When the (110) face of Al₂CoRu in P4/mmm, No. 123 (slab thickness = 10.3 Å) is calculated with LDA (remark: doubtful: it includes the strain energy of another functional's geometry), the surface energy is 2.58 J/m².

We ran PBE on Al₈LaK in C2/m, No. 12 and found that its shortest distance between two atoms is 2.619 Å.

We ran LDA on a nanosheet of PtTaAs₂Br₂ in Pm, No. 6 (N = 2 layers) (remark: doubtful) and found that its work function is 5.19 eV.

We ran SevenNet-l3i5 (machine-learned potential) on an Au substitutional (Au_{Co}) in Co (cobalt metal) in Fm3̄m, No. 225 (on 1 of 27 sublattice sites) and found that its substitution energy is 1.03 eV.

When Bi₇SbTe₁₂ in R3m, No. 160 is calculated with PBE+D3(BJ), the energy of mixing from Bi2Te3 and Sb2Te3 in the R-3m structure is 0.882 meV/atom.

When the (100) face of Cd₂SeTe in P4/nmm, No. 129 (slab thickness = 4.2 Å) is calculated with r2SCAN, the mean distance to the nearest neighbour is 2.687 Å, the distance between the film's outermost nuclei is 2.813 Å and the shortest distance between two atoms is 2.603 Å.

We ran optB88-vdW on Mo3SSe5 in Cm (remark: doubtful) and found that its electron effective mass is 0.57 electron masses.

When Al₂Ga₂GeO₈ in C2/m, No. 12 is calculated with HSE06@PBE, the calculated widest gap near the Fermi level is 4.945 eV and the calculated gap between filled and empty levels is 4.945 eV.